Calculated properties

crystal	symmetry	theory	remark	formation energy [eV per atom]
ordered Nb<sub>3</sub>Te<sub>0.5</sub>S<sub>0.5</sub>	Pm-3, No. 200	PBEsol	-	-0.23
W2TiHf2N5	Imm2	SevenNet-0 (machine-learned potential)	-	-1.04
In<sub>2</sub>Al<sub>4</sub>P<sub>3</sub>Sb<sub>3</sub>	P3m1, No. 156	PBEsol	-	-0.20
Mg<sub>8</sub>Au<sub>3</sub>Sn<sub>2</sub>	Cmmm, No. 65	r2SCAN-L	doubtful: it includes the strain energy of another functional's geometry	-0.33
Y<sub>2</sub>RhSi<sub>3</sub>	P6<sub>3</sub>/mmc, No. 194	OFR2	doubtful: it includes the strain energy of another functional's geometry	-0.96
ScNi2Pt2Au	Imm2	LDA	doubtful: it includes the strain energy of another functional's geometry	-0.55
CoPd<sub>3</sub>PtNi<sub>4</sub>	Fmm2, No. 42	PET-OMat-S (machine-learned potential)	-	0.01
Cu<sub>2</sub>Ru<sub>3</sub>O<sub>8</sub>	C2/m, No. 12	r2SCAN+rVV10	-	-0.99
Sc4AsP2Se	P4/mmm	PBEsol	-	-1.60
La3Zn2Ga	Cmmm	PBEsol	-	-0.37
LaY<sub>2</sub>Ni<sub>9</sub>	R-3m, No. 166	PBEsol	-	-0.38
BeHg<sub>3</sub>Te<sub>3</sub>S	Pm, No. 6	PET-OMat-S (machine-learned potential)	-	-0.16